Calculated properties

Task: estimate the hybrid DFT (HSE06) result for a complex of a vacant magnesium site and a substitutional gallium impurity at the magnesium site in rock salt MgO (charge +1, spin 1, about C2v symmetry, nucleus: Mg with 6 O at 2.04 to 2.15 Å, 2.15 Å from the atom with the most spin, mean of 4 alike) (remark: the isotropic part lacks core polarization).
Answer: principal value of A(²⁵Mg) with the lowest magnitude 0.94 MHz, principal value of A(²⁵Mg) with the second-largest magnitude 1.23 MHz and ²⁵Mg principal hyperfine coupling constant of largest magnitude 1.29 MHz